First-principles data

HSEsol run on Pt3Pd2 (space group I4/mmm, No. 139) finished: average DOS within approximately ±0.2 eV of the Fermi level = 1.253 states/eV per atom
optPBE-vdW run on Rh5Ge3, film with its surfaces parallel to the (100) planes, around 14 angstroms thick, outermost rhodium swapped out for gold finished: average DOS within approximately ±0.2 eV of the Fermi level = 0.531 states/eV per atom
DFT (PBEsol) run on (0 1 0)-oriented PtNiCu2Al6 surface (space group Cm, No. 8), 6.2 Å thick film finished: average DOS within approximately ±0.2 eV of the Fermi level = 0.417 states/eV per atom
DFT (LDA) run on (11-20)-oriented CaCu2Si surface (space group R-3m, No. 166), 4.1 Å thick film finished: average DOS within approximately ±0.2 eV of the Fermi level = 0.369 states/eV per atom
DFT (PBEsol) run on RuCo2CuAl4 (space group I4/mmm, No. 139) finished: average DOS within approximately ±0.2 eV of the Fermi level = 0.369 states/eV per atom, VRH shear modulus G = 102.4 GPa, Hill-averaged Young's modulus = 259.0 GPa, elastic modulus C11 = 319.6 GPa, elastic modulus C12 = 94.79 GPa, elastic modulus C13 = 148.3 GPa
DFT (PBEsol) run on Zr6CO2, film with its surfaces parallel to the (10-10) planes, approximately 15 Å thick, indexed in the ordered unit cell, with Se on the outermost O sites finished: average DOS within approximately ±0.2 eV of the Fermi level = 0.866 states/eV per atom
DFT (r2SCAN) run on ScZr2Co, film with its surfaces parallel to the (100) planes, approximately 9 Å thick, indexed in the ordered unit cell, with Fe on the outermost Co sites finished: average DOS within approximately ±0.2 eV of the Fermi level = 1.062 states/eV per atom, spin polarization ratio near the Fermi energy = -2.37 %, max. atomic spin moment m_s = 2.841 μB
DFT (PBEsol) run on CaTl3 (space group Pm-3m, No. 221) finished: average DOS within approximately ±0.2 eV of the Fermi level = 0.548 states/eV per atom, Fermi-surface average of v_F = 8.947 10⁵ m/s
DFT (PBEsol) run on CaLa2O2, film with its surfaces parallel to the (101) planes, approximately 12 Å thick, indexed in the ordered unit cell, with Nd on the outermost La sites finished: average DOS within approximately ±0.2 eV of the Fermi level = 1.393 states/eV per atom, spin polarization ratio near the Fermi energy = 44.42 %, max. atomic spin moment m_s = 3.133 μB
DFT (r2SCAN) run on (1 1 0)-oriented IrNiCu4 surface (space group P4/mmm, No. 123), 9.2 Å thick film finished: average DOS within approximately ±0.2 eV of the Fermi level = 1.002 states/eV per atom
DFT (PBEsol) run on (10-10)-oriented HfNi3Ge2 surface (space group P6_3/mmc, No. 194), 10.5 Å thick film finished: average DOS within approximately ±0.2 eV of the Fermi level = 0.607 states/eV per atom
DFT (PBEsol) run on (0 1 0)-oriented ZrPdSn surface (space group Pnma, No. 62), 9.0 Å thick film finished: average DOS within approximately ±0.2 eV of the Fermi level = 0.844 states/eV per atom
hybrid DFT (HSE06) run on (1 1 0)-oriented Fe2CoPd3 surface (space group P4/mmm, No. 123), 11.2 Å thick film finished: average DOS within approximately ±0.2 eV of the Fermi level = 0.328 states/eV per atom, spin polarization ratio near the Fermi energy = -39.45 %, max. atomic spin moment m_s = 3.538 μB
HISS run on ordered In0.75Ga0.25Te (space group R-3m, No. 166) finished: average DOS within approximately ±0.2 eV of the Fermi level = 0.324 states/eV per atom
r2SCAN+rVV10 run on (1 0 0)-oriented Rh3Sn4 surface (space group C2/m, No. 12), 18.8 Å thick film finished: average DOS within approximately ±0.2 eV of the Fermi level = 0.443 states/eV per atom
DFT (PBEsol) run on (0001)-oriented TaMo6 surface (space group R-3m, No. 166), 6.4 Å thick film finished: average DOS within approximately ±0.2 eV of the Fermi level = 0.964 states/eV per atom
N12 run on (1 0 0)-oriented Pt7AlGe2 surface (space group I4/mmm, No. 139), 6.0 Å thick film finished: average DOS within approximately ±0.2 eV of the Fermi level = 0.438 states/eV per atom
rMS-RPBEl run on (1 1 0)-oriented CaLaCuGa surface (space group F-43m, No. 216), 12.8 Å thick film finished: average DOS within approximately ±0.2 eV of the Fermi level = 0.715 states/eV per atom
hybrid DFT (HSE06) run on (10-11)-oriented Rh2Ni3 surface (space group R-3m, No. 166), 4.5 Å thick film finished: average DOS within approximately ±0.2 eV of the Fermi level = 0.432 states/eV per atom, spin polarization ratio near the Fermi energy = -49.57 %, max. atomic spin moment m_s = 1.252 μB
DFT (r2SCAN) run on (11-20)-oriented Fe4Ni3 surface (space group R3m, No. 160), 4.9 Å thick film finished: average DOS within approximately ±0.2 eV of the Fermi level = 0.756 states/eV per atom, spin polarization ratio near the Fermi energy = -61.52 %, max. atomic spin moment m_s = 3.224 μB
DFT (r2SCAN) run on (1 0 0)-oriented HfNb2N surface (space group P4/nmm, No. 129), 8.1 Å thick film finished: average DOS within approximately ±0.2 eV of the Fermi level = 0.714 states/eV per atom
DFT (r2SCAN) run on CoNi3Cu2, film with its surfaces parallel to the (0001) planes, around 12 angstroms thick, outermost nickel swapped out for palladium finished: average DOS within approximately ±0.2 eV of the Fermi level = 0.689 states/eV per atom, spin polarization ratio near the Fermi energy = -64.77 %, max. atomic spin moment m_s = 2.056 μB
DFT (PBEsol) run on (0001)-oriented Cu3Sn surface (space group P6_3/mmc, No. 194), 8.5 Å thick film finished: average DOS within approximately ±0.2 eV of the Fermi level = 0.282 states/eV per atom
BEEF-vdW run on CrB4 (space group Pnnm) finished: average DOS within approximately ±0.2 eV of the Fermi level = 0.087 states/eV per atom
optPBE-vdW run on (1 0 1)-oriented Y4Sc3 surface (space group I4/mmm, No. 139), 6.8 Å thick film finished: average DOS within approximately ±0.2 eV of the Fermi level = 2.094 states/eV per atom
hybrid DFT (HSE06) run on Mg5Hf3 (space group P4/mmm, No. 123) finished: average DOS within approximately ±0.2 eV of the Fermi level = 0.483 states/eV per atom
hybrid DFT (HSE06) run on (1 1 0)-oriented Sc4RuAg3 surface (space group P4/mmm, No. 123), 9.2 Å thick film finished: average DOS within approximately ±0.2 eV of the Fermi level = 0.603 states/eV per atom
DFT (r2SCAN) run on (1 1 0)-oriented Sr2AgGa surface (space group P4/mmm, No. 123), 10.8 Å thick film (remark: doubtful) finished: average DOS within approximately ±0.2 eV of the Fermi level = 0.658 states/eV per atom
OFR2 run on La2AuZnSi2 (space group P-6m2, No. 187) finished: average DOS within approximately ±0.2 eV of the Fermi level = 0.795 states/eV per atom
hybrid DFT (HSE06) run on Ti3Nb2C4 (space group C2/m), (001) surface, 6.5 Å film finished: average DOS within approximately ±0.2 eV of the Fermi level = 0.571 states/eV per atom
DFT (LDA) run on CrMn2Si (space group Fm-3m), (110) surface, 3.9 Å film (remark: doubtful) finished: average DOS within approximately ±0.2 eV of the Fermi level = 0.836 states/eV per atom, spin polarization ratio near the Fermi energy = -5.95 %, max. atomic spin moment m_s = 1.523 μB
hybrid DFT (HSE06) run on AuCu2Zn (space group I-4m2), (100) surface, 9.4 Å film (remark: doubtful) finished: average DOS within approximately ±0.2 eV of the Fermi level = 0.203 states/eV per atom